DFT results

Cd5S4Se [I-4] / r2SCAN / cell volume per atom: 26.0 Å3/atom
Ba<sub>2</sub>As, (100) slab, about 10 Å thick, with Ca for the outermost Ba / r2SCAN / work function φ: 1.97 eV
2H-MoS<sub>2</sub> [P6<sub>3</sub>/mmc] / HSE06 / computed max. energy gap near E<sub>F</sub>: 1.494 eV / computed gap between the highest occupied and lowest unoccupied levels: 1.494 eV
fcc Ni / WC / D(E) averaged from about 0.4 eV below to about 0.4 eV above E<sub>F</sub>: 1.522 states/eV per atom / near-E<sub>F</sub> spin polarization: -64.90 % / maximum spin magnetic moment on a single atom: 0.647 μB [measured: ordered moment = 0.6 μB (fcc, for Ni, 0 K, neutron diffraction)]
AlB<sub>2</sub>P<sub>2</sub>As [P2<sub>1</sub>], neutral B vacancy (V<sub>B</sub>) (next to 4 P), 48-atom cell, from the pure elements / MACE-MPA-0 (machine-learned potential) / E<sub>f</sub>: 1.74 eV
CoAlGe [P4/nmm] / LDA / D(E) averaged from about 0.4 eV below to about 0.4 eV above E<sub>F</sub>: 0.587 states/eV per atom / maximum spin magnetic moment on a single atom: 0.001 μB / near-E<sub>F</sub> spin polarization: 8.68 %
FeIrB, (100) slab, about 8 Å thick (on the ordered crystal's own axes), with Co for the outermost Fe / r2SCAN / magnetic moment per atom: 0.90 μB/atom
Zr<sub>2</sub>N<sub>2</sub>Se [P6<sub>3</sub>/mmc] / HSE06 / computed max. energy gap near E<sub>F</sub>: 1.170 eV / computed gap between the highest occupied and lowest unoccupied levels: 1.170 eV